DFT results

When CaZnNI in R3m is calculated with SevenNet-0 (machine-learned potential), the formation energy is -0.6 eV atom⁻¹. When ordered Sn0.3125Ge0.6875 in Pm (+1.6% biaxial strain in (001), no Poisson relaxation) is calculated with GFN1-xTB (tight binding), the total energy per atom referenced to zero strain is 5.245 meV per atom and the average in-plane stress (σ_xx + σ_yy)/2 (tensile > 0) is 1.885 GPa. When AgInPI in R3m is calculated with r²SCAN, the density of states within about 0.2 eV of the Fermi energy is 0.227 states/eV per atom and the mean magnitude of the group velocity on the Fermi surface is 5.224 10⁵ m/s. When a nanosheet of V2O5 (vanadium pentoxide) (uniaxially strained by +1.5% along a shortest lattice vector) is calculated with r²SCAN, the electron affinity (EA) is 6.7 eV. When 2H-niobium disulfide is calculated with rVV10, the atomic volume is 20 Å³ per atom. We ran GGA-PBEsol on Zr3N2O3 in Cmc21 (+0.75% isotropic strain within the (001) plane) and found that its cell length a is 3.982 angstrom, its unit-cell parameter b is 10.77 angstrom, its c is 10.66 angstrom, its mass density is 5.080 g/cc, its average nearest-neighbor distance is 2.079 angstrom and its d_min(Zr–first shell) is 2.043 angstrom. We ran GGA-PBEsol on CoAgCuAl in I-4m2 (+2% biaxial strain in the (001) plane) and found that its strain perpendicular to the (001) plane is -3.050 %. We ran HSE06@PBE on BaPbZr2O6 in Amm2 and found that its computed lowest direct band-gap energy E_dir is 5.167 eV. We ran PBE+U on CoTeO3 (cobalt tellurite) in Pnma and found that its atomic volume is 12 Å³ per atom. When CoAgAl2 in P4/mmm (-3% isotropic strain within the (001) plane) is calculated with WC, the magnetization M is 0.1 μB per atom. When Ga2SeS in P63mc (-0.5% biaxial strain in the (0001) plane) is calculated with PBEsol+D3(BJ), the m_h* (harmonic average over directions) is 0.288 m₀, the total energy per atom referenced to zero strain is 0.559 meV per atom and the average in-plane stress (σ_xx + σ_yy)/2 (tensile > 0) is -0.675 GPa. When FeCoPdMn in Pmmm is calculated with vdW-DF-cx, the atomic volume is 13 Å³ per atom. In the lab, CuGaSe2 (I-42d) shows a band gap of 1.67 eV (chalcopyrite, direct). When chalcopyrite copper gallium diselenide in I-42d is calculated with LDA (VWN) (remark: doubtful: the gap is so narrow that the bands may be crossed or inverted), the computed bandgap is 0.0 eV. We ran GGA-PBEsol on HfTiCSi in R3m (+1.5% biaxial strain in the (0001) plane) and found that its computed bandgap is 0.0 eV. We ran GGA-PBEsol on ordered Ga0.5Al0.5As in P-4m2 (-1.5% isotropic strain within the (001) plane) (remark: doubtful) and found that its average ε_∞ is 11.55. When Ge5Si3 in Cm (-3% uniaxial strain along [010]) is calculated with B3LYP, the computed lowest direct band-gap energy E_dir is 1.125 eV. We ran GGA-PBEsol on a sheet of MoWS4 and found that its average nearest-neighbor distance is 2.394 angstrom, its distance between the outermost atomic planes is 3.126 angstrom, its cell length a is 3.144 angstrom, its unit-cell parameter b is 5.446 angstrom and its average nearest-neighbor distance at the 6-coordinate W site is 2.395 angstrom. We ran GFN1-xTB (tight binding) on Ge2SiC in P-6m2 (under 6 GPa pressure) (remark: doubtful: it relaxed to a cell whose proportions differ from the given one's by over 8%) and found that its atomic volume is 17 Å³ per atom. We ran GGA-PBE on ordered GaP0.6As0.4 in R3m and found that its electron effective mass m* is 0.09 m₀. When a nanosheet of Si (silicon) is calculated with GGA-PBE, the average in-plane Young's modulus of the sheet is 70.02 N/m. We ran GGA-PBE on Cd2AsCl in P3m1 (-1.2% biaxial strain in the (0001) plane) and found that its atomic volume is 30 Å³ per atom. When ScAgGe in P-62m is calculated with GGA-PBEsol, the atomic volume is 18 Å³ per atom. When CoAg in R-3m is calculated with LDA, the formation energy is 0.5 eV atom⁻¹. When Ba3B2As4 in P212121 (under 8 GPa pressure) is calculated with GGA-PBEsol, the unit-cell parameter b is 12.85 angstrom, the c is 15.85 angstrom, the mass density is 5.639 g/cc, the average nearest-neighbor distance is 2.249 angstrom, the d_min(B–first shell) is 1.846 angstrom and the maximum distance from B to its first-shell neighbors is 1.907 angstrom. When CoNi2AgAl4 in Pmmm is calculated with GGA-PBE, the density of states within about 0.2 eV of the Fermi energy is 0.449 states/eV per atom, the spin polarization near E_F is -15.97 % and the largest local magnetic moment (spin contribution) is 0.606 μB. When Hf2MnGa3 in Pbcm is calculated with GGA-PBE, the atomic volume is 17 Å³ per atom. We ran LAK on Li4CaSe2I2 in P4/mmm (remark: doubtful: it includes the strain energy of another functional's geometry) and found that its formation energy is -1.5 eV atom⁻¹. We ran GGA-PBE on orthorhombic tridymite (silica) in C2221 (shear strain of +3.38% between the [001] and [010] directions) and found that its average nearest-neighbor distance is 1.631 angstrom, its d_min(O–first shell) is 1.625 angstrom and its maximum distance from O to its first-shell neighbors is 1.638 angstrom. When B3AlN2P2 in P3m1 is calculated with r²SCAN (remark: doubtful: it includes the strain energy of another functional's geometry), the formation energy is -0.5 eV atom⁻¹. We ran revPBE on Y2ScAlN4 in R-3m and found that its atomic volume is 13 Å³ per atom. We ran SevenNet-l3i5+D3(BJ) (machine-learned potential) on Cs2HfCl3I3 in R3m and found that its elastic modulus C44 is 4.39 GPa. We ran TPSS on HfMoAs2O2 in C2/m and found that its density of states within about 0.4 eV of the Fermi energy is 0.294 states/eV per atom.